Simulation summary

Formula & Symmetry & System & Method & Remark & Result \\
\hline
Zr2Ir3Cd2 & R-3m & - & PBEsol & - & density of states within about 0.2 eV of the Fermi energy 0.501 states/eV per atom; polycrystalline shear modulus in the Voigt-Reuss-Hill approximation 44.30 GPa; E_Hill 121.2 GPa; elastic constant C11 253.7 GPa; elastic constant C12 140.4 GPa; elastic constant C13 92.97 GPa \\
1T-chromium ditelluride & - & - & rVV10 & - & density of states within about 0.2 eV of the Fermi energy 0.536 states/eV per atom; mean Fermi velocity ⟨vF⟩ 5.015 10⁵ m/s; near-EF spin polarization 45.63 %; maximum local spin moment 2.772 μB \\
Ti₂Au₃ & P4/nmm & - & LDA & - & density of states within about 0.2 eV of the Fermi energy 0.656 states/eV per atom; near-EF spin polarization 9.49 %; maximum local spin moment 0.155 μB \\
BaEu₄Ca & P4/mmm & - & LDA (VWN) & - & density of states within about 0.2 eV of the Fermi energy 1.590 states/eV per atom; near-EF spin polarization 34.60 %; maximum local spin moment 6.946 μB \\
Eu₄AgAs & Cmmm & - & rVV10 & doubtful & density of states within about 0.2 eV of the Fermi energy 1.463 states/eV per atom \\
Co2N & Pnnm & - & HLE17 & - & density of states within about 0.2 eV of the Fermi energy 0.787 states/eV per atom \\
WIrGe & F4̄3m & - & LDA (VWN) & - & density of states within about 0.2 eV of the Fermi energy 0.772 states/eV per atom; mean Fermi velocity ⟨vF⟩ 3.568 10⁵ m/s \\
Ti₃RuPd₄ & P4/mmm & - & HSE06 & - & density of states within about 0.2 eV of the Fermi energy 0.344 states/eV per atom \\
Mg3Pd2Cu & P4/mmm & - & PBEsol & - & density of states within about 0.2 eV of the Fermi energy 0.342 states/eV per atom; polycrystalline shear modulus in the Voigt-Reuss-Hill approximation 34.03 GPa; E_Hill 91.08 GPa; elastic constant C11 116.0 GPa; elastic constant C12 78.73 GPa; elastic constant C13 87.20 GPa \\
BaSrZnGe & Amm2 & on the lattice of BaSrSnGe & HSE06 & - & density of states within about 0.2 eV of the Fermi energy 0.559 states/eV per atom; mean Fermi velocity ⟨vF⟩ 2.485 10⁵ m/s \\
ZrNb₂Si₆ & C222 & - & PBEsol & - & density of states within about 0.2 eV of the Fermi energy 0.229 states/eV per atom; polycrystalline shear modulus in the Voigt-Reuss-Hill approximation 134.8 GPa; E_Hill 320.4 GPa; Poisson's ratio νH in the Hill approximation 0.188; longitudinal sound velocity vl (polycrystalline) 7.988 km/s; polycrystalline transverse sound velocity 4.952 km/s \\
Li₂Ga & Cmcm & +1% [010] uniaxial strain & LDA & - & density of states within about 0.2 eV of the Fermi energy 0.232 states/eV per atom; energy difference ΔE with respect to the unstrained lattice 0.218 meV atom⁻¹; σ (uniaxial, tension positive) 0.482 GPa \\